{"formula": "ScRhO3", "sg": "Ibca", "xc": "r2SCAN meta-GGA", "volume per atom [Å³ per atom]": 11.4}
{"formula": "MgTaIrZn(210)", "sg": "F-43m", "xc": "r2SCAN meta-GGA", "γ_surf [J m⁻²]": 1.91}
{"formula": "TiMo3C4", "sg": "R3m", "xc": "r2SCAN meta-GGA", "ρ_calc [g/cm^3]": 7.73, "energy above the lowest-energy combination of other phases [meV/atom]": 50, "cohesive energy (E_coh) [eV atom⁻¹]": 6.86, "total density of states (TDOS) at EF [per eV per atom]": 0.17}
{"formula": "thallium(I) oxide", "sg": "Immm", "xc": "HSE06 hybrid DFT", "calculated lowest direct bandgap [eV]": 0.85, "calculated energy gap including spin-orbit interaction [eV]": 0.62}
{"formula": "Ti4NbC4N", "sg": "I4/m", "xc": "r2SCAN meta-GGA", "net magnetization [μB/atom]": 0.00}
{"formula": "CsBa3Ge4", "sg": "Pmmn", "xc": "r2SCAN meta-GGA", "ρ_calc [g/cm^3]": 5.00, "energy above the lowest-energy combination of other phases [meV/atom]": 45, "cohesive energy (E_coh) [eV atom⁻¹]": 3.36, "total density of states (TDOS) at EF [per eV per atom]": 0.42}
{"formula": "WZnAl2", "sg": "I4/mmm", "xc": "r2SCAN+rVV10", "calculated Eg [eV]": 0.00}
{"formula": "Sr4HfO6", "sg": "R-3c", "xc": "r2SCAN meta-GGA", "ρ_calc [g/cm^3]": 6.02, "energy above the lowest-energy combination of other phases [meV/atom]": 66, "cohesive energy (E_coh) [eV atom⁻¹]": 6.00}
{"formula": "CdGeN2", "sg": "Pna21", "xc": "r2SCAN meta-GGA", "ρ_calc [g/cm^3]": 6.74, "energy above the lowest-energy combination of other phases [meV/atom]": -7, "cohesive energy (E_coh) [eV atom⁻¹]": 3.74}
{"formula": "CuMg12Ni4ScO18", "sg": "P4/nmm", "xc": "r2SCAN+U", "modulus of rigidity (G) [GPa]": 111, "tensile modulus [GPa]": 275}
{"formula": "Ca7Y8Mn8GeNb8O48", "sg": "P1", "xc": "r2SCAN meta-GGA", "heat of formation [eV atom⁻¹]": -3.05}
{"formula": "Bi5Se8", "sg": "R-3m", "xc": "r2SCAN+rVV10", "K0 [GPa]": 33}
{"formula": "Ba2Bi", "sg": "I4/mmm", "xc": "DFT (PBEsol)", "heat of formation [eV atom⁻¹]": -0.83}
{"formula": "Y3BiO6", "sg": "P-1", "xc": "r2SCAN meta-GGA", "high-frequency dielectric constant ε∞": 4.15, "frequency of the lowest-lying optic mode at the zone centre [1/cm]": 75, "highest zone-centre phonon wavenumber with the longitudinal-optical (LO) correction [1/cm]": 627}
{"formula": "GaBAs2", "sg": "Pna21", "xc": "r2SCAN meta-GGA", "heat of formation [eV atom⁻¹]": -0.17}
{"formula": "Ba2Ca2Cu2Ga2O6SeS", "sg": "P21/m", "xc": "HSE06+D3", "heat of formation [eV atom⁻¹]": -2.15}